Computed values

HgSnAs2 in I-42d | hybrid DFT (HSE06) | mean atomic volume: 28 Å3/atom